TiTa3Nb2C3 (space group No. 8) (+2% biaxial strain in the (001) plane) was studied in r²SCAN, where its volume equals 14.2 Å³ per atom.

Within LDA, C11b molybdenum digermanide (+1% biaxial strain in the (001) plane, other dimensions held) is found to have a density of states within about 0.2 eV of the Fermi energy of 0.250 states/eV per atom and an average vF of 3.908 10⁵ m/s.

Pb3P2As4Cl4 (space group No. 156) was studied in rev-vdW-DF2, where its density equals 5.374 g/cm^3, its mean nearest-neighbour distance equals 2.409 angstrom, its a-axis length equals 6.409 angstrom, its length of lattice vector c equals 9.772 angstrom and its average Cl-site bond length (first coordination sphere) equals 2.241 angstrom.

Within AM05, Ta3Mo3C4Si2 (space group No. 164) is found to have a density of states within about 0.4 eV of the Fermi energy of 0.538 states/eV per atom.